{"compound": "ilmenite-type lithium metatantalate", "method": "r²SCAN", "highest LO frequency of the IR-active modes [cm-1]": 803}
{"compound": "InHf3F15", "space_group": "R-3c", "system": "at 300 K", "method": "r²SCAN", "median mean free path (MFP) of heat-conducting phonons [nm]": 8.4, "median group velocity of heat-carrying phonons [km/s]": 2.5, "median τ_ph (heat carriers) [ps]": 3.1}
{"compound": "SrTi(BO3)2", "space_group": "R-3", "method": "r²SCAN", "convex hull distance ΔE_hull [meV atom⁻¹]": 8, "atomization energy per atom [eV per atom]": 6.64, "density [g cm⁻³]": 3.73}
{"compound": "AgZnNiF6", "space_group": "C2/c", "method": "r²SCAN+U", "remark": "without LO-TO splitting", "ω_max(Γ) [cm-1]": 476}
{"compound": "Zn3Al2SeS5", "space_group": "R3", "method": "r²SCAN", "remark": "signs depend on the cell's orientation", "second-harmonic generation coefficient d31 [pm/V]": -3.74, "second-harmonic generation coefficient d33 [pm/V]": 2.93, "second-harmonic generation coefficient d11 [pm/V]": -2.07, "second-harmonic generation coefficient d22 [pm/V]": -0.08}
{"compound": "Ba₂ZnBiAs", "space_group": "P2₁/m", "system": "at T = 300 K", "method": "r²SCAN+rVV10", "median v_g (heat carriers, lowest-κ direction) [km/s]": 1.0, "median relaxation time of heat-carrying phonons along the lowest-κ direction [ps]": 15}
{"compound": "NaBr·2H2O", "space_group": "P21/c", "method": "r²SCAN+rVV10", "convex hull distance ΔE_hull [meV atom⁻¹]": 0.0, "atomization energy per atom [eV per atom]": 3.46, "density [g cm⁻³]": 2.29, "experiment": "density = 2.176 g/cm³ (given as specific gravity)"}
{"compound": "La3CdAlS7", "space_group": "P63", "method": "r²SCAN", "remark": "signs depend on the cell's orientation", "ionic Pockels tensor component r13^ion [pm/V]": -2.17, "ionic Pockels tensor component r51^ion [pm/V]": -0.31, "ionic Pockels tensor component r41^ion [pm/V]": -0.07, "ionic Pockels tensor component r33^ion [pm/V]": -0.12}
{"compound": "K₃VO₃S", "space_group": "P2₁/m", "system": "conduction-band electrons", "method": "r²SCAN+SOC", "remark": "The electrons are so heavy that they may hop rather than move in bands, which the calculation assumes", "Seebeck coefficient α for a doping density of 1e+18/cm³ at 300 K [μV K⁻¹]": -751, "Seebeck coefficient α for a doping density of 1e+19/cm³ at 300 K [μV K⁻¹]": -553, "Seebeck coefficient α for a doping density of 1e+20/cm³ at 300 K [μV K⁻¹]": -355, "Seebeck coefficient α for a doping density of 1e+21/cm³ at 300 K [μV K⁻¹]": -162}
{"compound": "CsAg₅Te₃", "space_group": "P4₂/mnm", "system": "Ag 3d XPS peak, reference: silver, in space group 225", "method": "r²SCAN", "core-level binding energy referenced to the VBM [eV]": 368.52, "shift in binding energy [eV]": 0.22, "initial-state shift [eV]": -0.38, "final-state part of the XPS binding energy shift [eV]": 0.61}
{"compound": "6H-Ba₃FeRu₂O₉", "method": "r²SCAN+U", "√⟨u_c²⟩ of O at 298 K [Å]": 0.083, "square root of the mean-square displacement (MSD) of O along an axis normal to c at 298 K [Å]": 0.083}
{"compound": "K₂CdSb(SH)S₃", "space_group": "P-1", "method": "r²SCAN+rVV10", "rms atomic displacement of potassium per Cartesian direction at 0 K [Å]": 0.069, "rms atomic displacement of cadmium per Cartesian direction at 0 K [Å]": 0.047, "rms atomic displacement of antimony per Cartesian direction at 0 K [Å]": 0.043, "rms atomic displacement of hydrogen per Cartesian direction at 0 K [Å]": 0.182, "rms atomic displacement of sulfur per Cartesian direction at 0 K [Å]": 0.063}
{"compound": "half-Heusler LuNiSb", "method": "r²SCAN", "remark": "signs depend on the cell's orientation", "electronic EO coefficient r41^el [pm/V]": 3.08}
{"compound": "Fe₂SeS", "space_group": "P4mm", "method": "r²SCAN+rVV10", "mean Fe on-site force constant [N/m]": 151, "mean Se on-site force constant [N/m]": 138, "mean S on-site force constant [N/m]": 143}
{"compound": "Sn₃O₄ (tritin tetraoxide)", "space_group": "P4₂/mbc", "method": "r²SCAN", "convex hull distance ΔE_hull [meV atom⁻¹]": 38, "atomization energy per atom [eV per atom]": 4.59, "density [g cm⁻³]": 5.96, "E_form (SOC) [eV per atom]": -1.554}
{"compound": "Ba₂Sn", "space_group": "Pnma", "method": "HSE06+SOC", "undoped electrical conductivity over relaxation time along the c axis at 300 K [×10¹⁸ per Ω m s]": 0.00034, "undoped electrical conductivity over relaxation time along the c axis at 600 K [×10¹⁸ per Ω m s]": 0.041, "undoped electrical conductivity over relaxation time along the c axis at 900 K [×10¹⁸ per Ω m s]": 0.28}